Calculated properties

Compound & Space group & Functional & Enthalpy of formation [eV atom⁻¹] & measured \\
\hline
La1 S6 Sb1 Ti1 & Pnma, no. 62 & r2SCAN+rVV10 & -1.24 & - \\
Cd1 Mn1 & Pm$\bar{3}$m, no. 221 & r2SCAN meta-GGA & 0.07 & - \\
AlTe & P63/mmc & r2SCAN+rVV10 & -0.44 & - \\
La3 O6 Y1 & C2/m, no. 12 & r2SCAN meta-GGA & -3.71 & - \\
O5 Y2 Zn2 & Pnma, no. 62 & r2SCAN meta-GGA & -2.82 & - \\
MnFe3O2(PO4)2 & P-1 & r2SCAN+U & -2.13 & - \\
Bi1 O4 Ru1 & Pbcn, no. 60 & r2SCAN meta-GGA & -1.21 & - \\
Lu2 Mo1 O6 & C2/c, no. 15 & r2SCAN meta-GGA & -3.16 & - \\
O2 Pb1 Ti1 & C2/m, no. 12 & r2SCAN+U+rVV10 & -2.44 & - \\
Cs1 Ge1 & I4$_{1}$/acd, no. 142 & HSEsol & -0.23 & - \\
Mo1 Pt2 Ti1 & Pmma, no. 51 & r2SCAN meta-GGA & -0.60 & - \\
Ge1 Pa2 S1 & P6$_{3}$/mmc, no. 194 & r2SCAN meta-GGA & -1.04 & - \\
Ag3 Ge1 O5 Sc1 & P$\bar{1}$, no. 2 & r2SCAN meta-GGA & -1.56 & - \\
Ga1 In1 O6 V2 & Cm, no. 8 & r2SCAN+U & -2.28 & - \\
Ag3 Nb1 S5 Zr1 & Cc, no. 9 & r2SCAN+rVV10 & -0.93 & - \\
As1 Cs1 Mn4 S3 & P4$_{2}$/m, no. 84 & HSE06 hybrid DFT & -1.01 & - \\
NiVTeS3 & P2/m & r2SCAN+rVV10 & -0.68 & - \\
α-Cu$_{2}$As$_{2}$O$_{7}$ & - & r2SCAN+U & -1.21 & - \\
Ge1 Hg1 K1 Li1 & P2$_{1}$/m, no. 11 & r2SCAN meta-GGA & -0.21 & - \\
Ba4 Co1 S5 & Pmc2$_{1}$, no. 26 & r2SCAN meta-GGA & -2.02 & - \\
Ga2 Mn1 O6 Sr1 & I4$_{1}$/a, no. 88 & r2SCAN+U & -2.25 & - \\
Fe1 Ta2 Te6 & P4/mmm, no. 123 & r2SCAN+rVV10 & 0.00 & - \\
Al1 Cu1 & P2$_{1}$3, no. 198 & DFT (PBEsol) & -0.16 & Al1 Cu1 (η2, C2/m): formation enthalpy -39.9 kJ/mol \\
B2 Hf1 O6 Sr1 & R3, no. 146 & PBE0 & -3.09 & - \\
Mo1 Se3 Y1 & C2/m, no. 12 & r2SCAN+rVV10 & -1.36 & - \\
Ca1 Cd1 O3 Te1 V1 & P1, no. 1 & r2SCAN meta-GGA & -2.21 & - \\
Au3 Ga1 Se4 Zn1 & P2/m, no. 10 & r2SCAN+rVV10 & -0.22 & - \\
Mn3 Nb1 Ni5 & R3, no. 146 & r2SCAN meta-GGA & -0.09 & - \\
CaFeIn & I4/mmm & r2SCAN meta-GGA & -0.34 & - \\
Co5 Mg6 Zn1 & Imma, no. 74 & DFT (PBEsol) & -0.01 & - \\
CaZn2CoTe4 & Pmn21 & r2SCAN meta-GGA & -0.73 & - \\
Pb1 W3 & P2$_{1}$/m, no. 11 & r2SCAN meta-GGA & 0.05 & - \\